{"compound": "AsGaIn≡As• centre near the interface of Al2O3 on As-terminated In0.5Ga0.5As(001)", "system": "1.3 Å into the In0.5Ga0.5As from interface 1, the upper As-terminated (001) face of In0.5Ga0.5As against Al2O3, total charge 0, reaction: among the atoms of As-H + HCl, a step that breaks As-H and As-H and forms H-H", "method": "r²SCAN", "remark": "one path at one site in one model; a more direct path may be much lower; only H's modes are counted, with one too many at the saddle; not checked against measurements", "zero-point vibrational energy (ZPVE) correction to the forward barrier height, with H [eV]": -0.038, "zero-point correction to the forward migration or reaction barrier for ²H [eV]": -0.027, "ΔZPE‡_rev (H) [eV]": 0.012, "ΔZPE‡_rev (D) [eV]": 0.008, "ZPE correction to ΔE_rxn with ordinary hydrogen (protium) [eV]": -0.049, "reaction-energy shift from zero-point motion for ²H [eV]": -0.035}
{"compound": "indium zinc oxide (amorphous, 1 In per 1 Zn)", "system": "O atom (bonded to 1 In and 2 Zn; 2.91 Å from the defect) at interstitial H (charge +1; as a hydroxyl; nearest metals In at 2.6 Å, In at 2.7 Å, In at 2.8 Å, Zn at 3.0 Å and In at 3.1 Å)", "method": "r²SCAN", "remark": "not checked against measurements; a learned potential made the glass; without the cell's charged background, about 0.2 eV higher per unit of positive charge; with the core hole its sign may differ", "initial-state O 1s binding energy relative to the average for oxygen in the defect-free film [eV]": -0.41, "initial-state oxygen 1s core-electron binding energy minus that of the same atom without the defect [eV]": 0.03}
{"compound": "(0001)-oriented α-Al2O3 with its surface hydroxylated to 15.3 bridging OH per nm²", "system": "surface O atom (bonded to H and 2 Al, and to Al of the adsorbate; 0.1 Å above the adsorbate-free surface's top heavy atom) beside the adsorbed product of the step (O)2AlCl* + H2O → (O)2Al(OH)* + HCl (earlier: AlCl3 monomer binds at O-H and loses Cl as HCl, then the grafted group loses Cl as HCl to another O-H), adsorption density 0.73 nm⁻²", "method": "r2SCAN ΔSCF on r2SCAN+rVV10 geometries", "remark": "its lab check passed, but had no case like this; the product may have lower forms", "O 1s BE (vs. E_vac of the adsorbate-free surface, one-point calibration to experiment) [eV]": 537.06, "O 1s core-level shift with respect to the substrate line [eV]": 2.82, "O 1s XPS shift due to initial-state effects, measured from the substrate's own peak [eV]": 1.95, "final-state relaxation term in BE(O 1s) − BE(substrate O 1s) [eV]": 0.87}
{"compound": "amorphous SiO2 surface with 4.1 OH groups per nm²", "system": "band of the symmetric C-H stretch of CH3 bonded to N (one mode per cell) at the reacting site after the step O-H* + (O)2Hf(NEtMe)2* → (O)3Hf(NEtMe)* + HNEtMe (earlier: Hf(NEtMe)4 binds at O-H and loses NEtMe as HNEtMe, then the grafted group loses NEtMe as HNEtMe to another O-H), cell area 1.5 nm²", "method": "r2SCAN+rVV10", "remark": "such values missed their lab check in r2SCAN+rVV10; one small patch, and a learned potential made the glass; the product may have lower forms", "band position (harmonic approximation) [cm-1]": 2974, "anharmonic wavenumber ν̃_anh (Morse approximation) [cm-1]": 2839, "harmonic frequency with H replaced by D [cm-1]": 2135}
{"compound": "4H-carborundum", "system": "S_C-Ga_Si pair, 4H polytype, charge +1, on the Si site with 4 C at 1.89 to 1.90 Å and the C site with 4 Si at 1.89 Å, atom: S with 3 Si at 2.15 to 2.17 Å and 1 Ga at 2.27 Å, part of the defect", "method": "r2SCAN ΔSCF", "remark": "such values missed their lab check, which had only other elements", "S 2p core-level shift with respect to S_C in the +2 charge state [eV]": -0.77, "S 2p BE shift due to initial-state effects, relative to the S-on-C defect at q = +2 [eV]": -0.78, "final-state relaxation contribution to the S 2p BE shift (reference: S on the C sublattice at charge +2) [eV]": 0.01}
{"compound": "In-Ga-Zn oxide (amorphous, 10:1:1 metal atomic ratio)", "system": "O atom (bonded to 3 In; 3.95 Å from the defect) at interstitial H (charge -1; as H on metal; nearest metals In at 1.9 Å, In at 2.0 Å, Zn at 2.5 Å, In at 3.0 Å and In at 3.6 Å)", "method": "r²SCAN", "remark": "not checked against measurements; a learned potential made the glass; usually not the lowest form at this charge; without the cell's charged background, about 0.2 eV higher per unit of positive charge; with the core hole its sign may differ", "initial-state O 1s binding energy relative to the average for oxygen in the defect-free film [eV]": -0.31, "initial-state oxygen 1s core-electron binding energy minus that of the same atom without the defect [eV]": -0.05}
{"compound": "hafnium zirconate", "space_group": "#7", "system": "H_i-Al_Zr pair, polar orthorhombic phase, Hf and Zr in alternate (001) planes, charge -1, spin 1/2, about C1 symmetry, nucleus: Zr with 7 O at 2.06 to 2.28 Å, 3.47 Å from the atom with the most spin", "method": "r2SCAN on HSE06 geometries", "remark": "hardly checked against measurements for such a metal; this charge is never the stable one; the orbital term is left out, and may be large; the isotropic part lacks core polarization; in a test radical the isotropic part was over 25% off the all-electron value", "b(⁹¹Zr) (axial hf coupling, A∥ = a + 2b) [MHz]": -2.10}
{"compound": "atomic oxygen adsorbed on the silicon-terminated (10-12) surface of TaSi2", "system": "weakest-bound O at 9.8 atoms/nm² (10/cell), most stable site, others still adsorbed", "method": "rev-vdW-DF2", "remark": "metastable, as a structure with one of the layer's atoms under the surface lies lower", "O vib. freq. (fixed host, min. of 3 modes) [cm-1]": 302, "frequency ν of the second stiffest of the three localized O modes with the host held fixed [cm-1]": 401, "wavenumber ν̃ of the highest of three localised oxygen vibrations in a static lattice [cm-1]": 832}
{"compound": "hydroxylated bixbyite In2O3(111) surface with 3.4 bridging OH groups per nm²", "system": "N atom (in C8H25HfN4; bonded to 2 C and Hf, and to In of the surface) of reacted Hf(NMe2)4 (turned into C8H25HfN4 (with H from the slab, on In and O)), adsorption density 0.56 nm⁻²", "method": "HSE06 ΔSCF on r2SCAN+rVV10 geometries", "remark": "not checked against measurements; other products may be lower", "N 1s binding energy minus that of N bonded to 2 C and one Hf in Hf(NMe2)4 gas [eV]": -0.86}
{"compound": "rhombohedral lanthanum aluminium oxide", "system": "H_i-Mg_Al pair, lowest-energy configuration for each charge state", "method": "HSEsol", "remark": "rough, as the host's stress is far from linear; the supercell may bias an open shell's anisotropy; not checked against measurements", "minimum eigenvalue of the elastic dipole tensor P(q = +1), electron chemical potential at the VBM (positive for a defect that expands the host) [eV]": 6.3, "median eigenvalue of P_ij for q = +1 and E_F = E_v (positive = lattice expansion) [eV]": 14.5, "P_1 in the +1 charge state for E_F = E_v (elastic dipole principal values ordered P_1 ≥ P_2 ≥ P_3, positive for dilatation of the crystal) [eV]": 20.1}
{"compound": "step HCHO* → CH2* + O* on hfac-precovered Ir(111) (1.9 hfac/nm²)", "system": "1.61 nm² cell, hfac: hexafluoroacetylacetonate", "method": "rev-vdW-DF2", "remark": "not checked against measurements", "ΔE_rxn (species adsorbed separately) [eV]": -0.06}
{"compound": "reaction CH3CH2CH2* → CH3CH2CH* + H* on Si-terminated ZrSi2(021) (axes c < a < b)", "method": "optB88-vdW//rev-vdW-DF2", "remark": "the same calculation in rev-vdW-DF2 missed its lab check", "activation barrier relative to the adsorbed reactant [eV]": 1.05}
{"compound": "Ge(100)-(2×1)-H with singly H-terminated dimer atoms", "system": "reaction Ge-H* + ZrCp(NMe2)3 → Ge-Zr(C5H5)(NMe2)2* + HNMe2 (ligand exchange on a hydrogen-ended surface), 1.28 nm² surface cell", "method": "rev-vdW-DF2//r2SCAN+rVV10", "remark": "not checked against measurements; a lower path may exist", "transition-state energy relative to the adsorbed state [eV]": 0.18, "relative energy of the transition state (zero = separated reactants) [eV]": -0.40, "ΔE‡_rev (adsorbed products) [eV]": 0.65, "effective energy barrier including the desorption step (largest climb from any state to any later state) [eV]": 0.46}
{"compound": "splitting of surface-bound SiFI into surface-bound SiI and one fluorine adatom on the molybdenum/silicon-terminated (110) face of tetragonal MoSi2", "method": "RPBE//rev-vdW-DF2", "remark": "not checked against measurements", "ΔE_rxn (species adsorbed separately) [eV]": 0.25}
{"compound": "the reaction CCO* → C2* + O* on Rh(111) precovered with 3.0 CHC per nm²", "system": "1.01 nm² cell", "method": "harmonic transition-state theory on RPBE//rev-vdW-DF2", "log10 k_f(200 °C) in s⁻¹": -19.7, "log10 k_f(300 °C) in s⁻¹": -14.1, "log10 k_f(400 °C) in s⁻¹": -10.2, "log₁₀(k_−1/s⁻¹), reverse step, per site with θ = 1 for each reacting adsorbate, T = 300 °C": -0.1}
{"compound": "CdMg3Te4", "space_group": "#215", "system": "As_Te defect, alloy with ordered site occupancies", "method": "r2SCAN+rVV10 with HSE06 band edges + a polaron self-interaction correction", "remark": "such peaks were too low in GaN; this method missed its lab check on levels", "emission peak energy for radiative electron capture in charge state 0 [eV]": 1.44}
{"compound": "InAlP2", "space_group": "P-4m2", "system": "Bi on In's site", "method": "DD-RSH-CAM", "ZPL position for electron capture by a center of charge +1 [eV]": 1.30, "relaxation energy for electron capture in charge state +1 [eV]": 0.18, "mean phonon energy of the q → q − 1 electron-capture transition with q = +1 [meV]": 40, "Huang–Rhys factor (lower bound) for electron capture in the +1 charge state": 4.6, "classical ΔE_b for nonradiative electron capture at charge +1 [eV]": 1.72, "emission peak energy for radiative electron capture in charge state +1 [eV]": 1.12}
{"compound": "Al3Ni2", "space_group": "#164", "system": "S_i defect, host Ni forced off its site and replaced there by S, exposed to 1 bar S2 gas, compound formation suppressed", "method": "RPBE on rescaled r2SCAN geometries", "remark": "not checked against measurements; the lowest interstitial has a host atom off its site, which may take a high barrier to reach; in the undisturbed crystal it would dissolve less, bind to vacancies more strongly and perhaps move faster", "log10 of the sulfur solubility (atoms per host atom) at 100 °C": -15.7, "log10 of the sulfur solubility (atoms per host atom) at 400 °C": -10.7, "log10 of the sulfur solubility (atoms per host atom) at 800 °C": -8.3}
{"compound": "cubic Y2O3", "space_group": "Ia-3", "system": "interstitial O, net spin 0 μB at charge +2 and 1 μB at charge +1", "method": "HISS", "remark": "one vibration describes it poorly; from an extrapolated curve; such values missed their lab check", "HR factor, q = +2, starting at the q = +1 geometry": 38}
{"compound": "ZnO in the flat-layer P6_3/mmc-type hexagonal structure (planarity imposed), 4.17% of cation sites occupied by Mn", "system": "0 GPa, Zn46Mn2O48 quasirandom supercell, single configuration", "method": "HSE06 on r2SCAN+rVV10 geometries", "remark": "not checked against measurements; a structure has almost no gap, so the k-mesh may be too coarse", "energy referenced to the wurtzite polymorph [meV per formula unit]": 126.8}
{"compound": "H-covered Si(111) (one H on each first-layer Si) after incorporating 1.7 HF units per nm² of surface", "system": "recoil ejection of F from the surface, F knocked outward at 0° to the surface normal, starting 0.10 Å below the highest atom, 1 F-Si bond to the substrate, 1.15 nm² supercell at 0 K", "method": "r2SCAN molecular dynamics", "remark": "this method missed its lab check on differences between elements' cohesive energies; may be off, as the trajectory didn't conserve energy well", "E_th for ejection of F as F2(SiH) [eV]": 4.26}
{"compound": "the gas-phase ligand exchange SiBr4 + SiCl4 → SiBr3Cl + SiBrCl3", "method": "PW6B95-D3(BJ)//ωB97X-D3(BJ)", "remark": "not checked against measurements", "activation enthalpy at 298 K relative to the separated reactants on the singlet surface [kJ/mol]": 199.9}
{"compound": "ZnO (P63mc) at a doping level of 2.6×10²¹ cm⁻³ (6.25% substitution of Zn by Ge)", "system": "neutral-dopant supercell, cell held at the pristine r2SCAN lattice, mirror-only site symmetry, spin-orbit coupling omitted", "method": "HSE06 on r2SCAN geometries", "remark": "not checked against measurements", "computed mean position of the Ge s gap level above E_VBM [eV]": 1.32, "computed Ge-s impurity band bottom relative to E_V [eV]": 1.28, "computed Ge s in-gap band maximum above the valence-band maximum [eV]": 1.41, "Ge s gap-state filling [%]": 100, "share on Ge of the Ge s level in the gap [%]": 31}
{"compound": "β-Si3N4(0001) surface with 6.0 OH/nm² and 6.0 NH/nm²", "system": "ordered monolayer of the silanetriol C7H10O3Si (O-H* + R-Si(OH)3 → O-Si(OH)2R* + H2O, R = benzyl)", "method": "BEEF-vdW on rev-vdW-DF2 geometries", "remark": "not checked against measurements; the silanes aren't cross-linked; the uncoated surface has a lower, rebuilt form; a small difference, which magnifies errors", "differential reaction energy per molecule from 2.00 to 4.00 molecules/nm² (negative = favorable) [eV]": -0.1}